## V_Ga near the interface of SiO₂ on polar GaN surfaces, depth 5.9 Å in GaN, interface 1 = Ga-polar (0001) GaN meeting SiO₂, 4 N nearest neighbours
r2SCAN meta-GGA results
remark: one site in one model; one charge is only metastable; the defect moves or rebonds away from this site; not converged with the cell's size; an unsure charge correction; the same calculation in HSE06 missed its lab check
E(+4/+3) − EV, with EV of GaN: -0.32 eV

## Se atom replacing the N of an N dangling bond backed by two Si, near the Si₃N₄ interface on polar GaN faces, Si₃N₄/GaN interface #1 (Ga-polar, (0001)), 5.4 Å on the amorphous Si₃N₄ side
r2SCAN meta-GGA results
remark: one site in one model; a metastable level in HSE06; the defect moves or rebonds away from this site; the same calculation in HSE06 missed its lab check
E(+2/+1) − EV, with EV of GaN: 1.30 eV

## C at the Ga site near the GaN(0001) interface with Al₂O₃ on top, at a depth of 1.3 Å in GaN, measured from interface 1 between its Ga face (0001) and Al₂O₃
HSE06 hybrid DFT results
remark: one site in one model; one charge is only metastable; this method missed its lab check
E(0/-1) − EV, with EV of GaN: 3.54 eV

## C_N near the interface of pseudomorphic Al₀.₂₅Ga₀.₇₅N on GaN(0001), at a depth of 4.2 Å in GaN, measured from interface 1 between its Ga face (0001) and Al₀.₂₅Ga₀.₇₅N
r2SCAN meta-GGA results
remark: one site in one model; one charge is only metastable; the same calculation in HSE06 missed its lab check
E(+1/0) − EV, with EV of GaN: -0.12 eV

## a Ga vacancy near the interface of Al2SiO5 on GaN(0001), 3.5 Å into the GaN from interface 1, the Ga face, (0001), of GaN against Al2SiO5
HISS results
remark: one site in one model; a metastable level in HSE06; the defect moves or rebonds away from this site; includes a wider rearrangement of the stack; the same calculation in HSE06 missed its lab check
E(+2/+1) − EV, with EV of GaN: 2.42 eV